{"compound": "F-43m ZnTe(100) with an I4/m Ga2Te5(121) overlayer", "method": "r²SCAN+rVV10 with HSE06 band edges", "VBO (film relative to the substrate) [eV]": -0.590, "CBO (film relative to the substrate) [eV]": -1.13}
{"compound": "P4/mmm Ca3BN3(100) with an Ibam Ba2ZnSb2(110) overlayer", "method": "r²SCAN+rVV10 with HSE06 band edges", "VBO (film relative to the substrate) [eV]": 0.247, "CBO (film relative to the substrate) [eV]": -0.429}
{"compound": "R-3m NaTmS2(10-14) with a P212121 As2O5(100) overlayer", "method": "r²SCAN+rVV10 with HSE06 band edges", "remark": "4f levels left out", "VBO (film relative to the substrate) [eV]": -2.92, "CBO (film relative to the substrate) [eV]": -2.30}
{"compound": "P213 ZrOS(100) on F-43m GaAs(100), fit 2", "method": "r²SCAN+rVV10 with HSE06 band edges", "VBO (film relative to the substrate) [eV]": -2.03, "CBO (film relative to the substrate) [eV]": 0.145}
{"compound": "Pca21 CoAsS(120) on I-42d CuInS2(101)", "method": "r²SCAN+rVV10 with HSE06 band edges", "VBO (film relative to the substrate) [eV]": -0.198, "CBO (film relative to the substrate) [eV]": 0.398}
{"compound": "F-43m AlP(100) with a Cmcm BaZnOS(010) overlayer", "method": "r²SCAN+rVV10 with HSE06 band edges", "VBO (film relative to the substrate) [eV]": -1.59, "CBO (film relative to the substrate) [eV]": -0.479}
{"compound": "I4/mmm Li2CN2(100) on Pnma Sr2Sn(001)", "method": "r²SCAN+rVV10 with HSE06 band edges", "VBO (film relative to the substrate) [eV]": -3.32, "CBO (film relative to the substrate) [eV]": 1.07}
{"compound": "P63/mmc BaAgSb(10-12) on P63/mmc GaSe(0001), fit 2", "method": "r²SCAN+rVV10 with HSE06 band edges", "VBO (film relative to the substrate) [eV]": 1.93, "CBO (film relative to the substrate) [eV]": 0.486}
{"compound": "R-3m KLaO2(10-14) with a P-4m2 InGaSb2(100) [zincblende (110)] overlayer", "method": "r²SCAN+rVV10 with HSE06 band edges", "VBO (film relative to the substrate) [eV]": 2.03, "CBO (film relative to the substrate) [eV]": -2.99}
{"compound": "F-43m LiAlSi(110) with a F-43m InP(110) overlayer", "method": "r²SCAN+rVV10 with HSE06 band edges", "VBO (film relative to the substrate) [eV]": -1.07, "CBO (film relative to the substrate) [eV]": -0.152}
{"compound": "P-3m1 Ho2O2Se(01-11) with a C2/m Ga4GeO8(001) overlayer", "method": "r²SCAN+rVV10 with HSE06 band edges", "remark": "4f levels left out", "VBO (film relative to the substrate) [eV]": -3.29, "CBO (film relative to the substrate) [eV]": -2.01}
{"compound": "Fm-3m CaTe(100) on P-3m1 CaMg2Bi2(10-11)", "method": "r²SCAN+rVV10 with HSE06 band edges", "VBO (film relative to the substrate) [eV]": -1.58, "CBO (film relative to the substrate) [eV]": -0.131}
{"compound": "I4/mmm Ba2SnO4(001) on Fd-3m Si(110), fit 2", "method": "r²SCAN+rVV10 with HSE06 band edges", "VBO (film relative to the substrate) [eV]": -3.55, "CBO (film relative to the substrate) [eV]": -0.241}
{"compound": "C2/m Lu2Si2O7(010) with a Fm-3m Na2S(110) overlayer", "method": "r²SCAN+rVV10 with HSE06 band edges", "VBO (film relative to the substrate) [eV]": 1.16, "CBO (film relative to the substrate) [eV]": -1.98}
{"compound": "Pn-3m Ag2O(110) with a Pm-3m Ca3BiN(110) overlayer", "method": "r²SCAN+rVV10 with HSE06 band edges", "VBO (film relative to the substrate) [eV]": 1.43, "CBO (film relative to the substrate) [eV]": 1.11}
{"compound": "Pnma SnS(100) with a C2/m SrBi2O4(100) overlayer", "method": "r²SCAN+rVV10 with HSE06 band edges", "VBO (film relative to the substrate) [eV]": -0.920, "CBO (film relative to the substrate) [eV]": 1.39}
{"compound": "P-3m1 BaMg2Bi2(0001) with a R-3c AlF3(0001) overlayer", "method": "r²SCAN+rVV10 with HSE06 band edges", "VBO (film relative to the substrate) [eV]": -8.73, "CBO (film relative to the substrate) [eV]": 1.45}
{"compound": "F-43m ZnSe(110) with a P63/mmc WS2(0001) overlayer", "method": "r²SCAN+rVV10 with HSE06 band edges", "VBO (film relative to the substrate) [eV]": 0.616, "CBO (film relative to the substrate) [eV]": -0.221}
{"compound": "R-3m RbLuO2(10-14) with a P63/mmc MoSe2(0001) overlayer, coincidence cell 2", "method": "r²SCAN+rVV10 with HSE06 band edges", "VBO (film relative to the substrate) [eV]": -0.105, "CBO (film relative to the substrate) [eV]": -3.87}
{"compound": "P42/mnm SnO2(100) with a Fm-3m AgBr(110) overlayer", "method": "r²SCAN+rVV10 with HSE06 band edges", "VBO (film relative to the substrate) [eV]": 2.43, "CBO (film relative to the substrate) [eV]": 1.52}
{"compound": "I41/amd CaCrO4(101) with a Cmc21 BaMgF4(010) overlayer", "method": "r²SCAN+rVV10 with HSE06 band edges", "VBO (film relative to the substrate) [eV]": -2.06, "CBO (film relative to the substrate) [eV]": 3.84}
{"compound": "P-4m2 CdZnTe2(112) [zincblende (110)] with a P63/mmc GaS(0001) overlayer", "method": "r²SCAN+rVV10 with HSE06 band edges", "VBO (film relative to the substrate) [eV]": -0.747, "CBO (film relative to the substrate) [eV]": 0.000990}
{"compound": "R-3m NaYS2(10-14) on Fm-3m CaS(100)", "method": "r²SCAN+rVV10 with HSE06 band edges", "VBO (film relative to the substrate) [eV]": -0.140, "CBO (film relative to the substrate) [eV]": -0.354}
{"compound": "Pmc21 ScAlN2(110) [wurtzite (10-10)] with a F-43m InP(110) overlayer, coincidence cell 2", "method": "r²SCAN+rVV10 with HSE06 band edges", "VBO (film relative to the substrate) [eV]": 1.21, "CBO (film relative to the substrate) [eV]": -1.62}